formula; space group; case; theory; remark; result; experiment
Bi2In2S5O; P1; biaxial ε∥ = -2.25%, (010) plane; PBEsol; -; "lowest q = 0 optical phonon frequency ν_opt (minus sign if imaginary) 41.89 cm⁻¹; average ε∞ 10.62; long-wavelength index of refraction (isotropic average) 3.258"; -
Ta3W2; I4/mmm; -; PBEsol; -; "ρph(300 K) in the ab plane 7.753 μΩ-cm; ρph(300 K) along c 11.72 μΩ-cm; e-ph coupling constant 0.488; electronic mean free path ℓ at room temperature 8.460 nm"; Ta0.6W0.4 (alloy, Im-3m): resistivity 31 μΩ cm (polycrystal, powder metallurgy, read from smoothed curve)
ε-zirconium dihydride; -; -; OFR2; -; density of electronic states g(E) within roughly 0.4 eV on either side of the Fermi level 0.228 states/eV per atom; -
zinc metatitanate; Cmc2_1; -; PBEsol; -; "polycrystalline transverse sound velocity 3.525 km/s; θD from elastic constants 537.6 K"; -
indium monosulfide; R-3m; biaxial ε∥ = -2%, (0001) plane; r²SCAN+D3(BJ); -; lowest q = 0 optical phonon frequency ν_opt (minus sign if imaginary) 48.96 cm⁻¹; -
MgNi3S4; P-43m; under +4.5% shear between [001] and [110]; HSE06; -; "density of electronic states g(E) within roughly 0.2 eV on either side of the Fermi level 0.543 states/eV per atom; E_strain 1.122 meV per atom; shear stress σs 0.584 GPa"; -
TiIrCoAl; F-43m; -; r²SCAN+rVV10; -; magnetization M 0.25 μB/atom; -
scheelite lutetium niobate; I4_1/a; -; mBEEF; doubtful: it includes the strain energy of another functional's geometry; ΔHf -3.44 eV per atom; -